Task: estimate the DD-PBE0 on HSE06 geometries result for the complex formed by zirconium replacing aluminum and a native nitrogen interstitial in wurtzite AlN (charge -1, spin 1/2, about C1 symmetry, nucleus: Al with 5 N at 1.89 to 1.97 Å, 1.89 Å from the atom with the most spin) (remark: this charge is never the stable one; the isotropic part lacks core polarization).
Answer: ²⁷Al isotropic hyperfine coupling constant -30.5 MHz and b(²⁷Al) = (A_∥ − A_iso)/2 2.26 MHz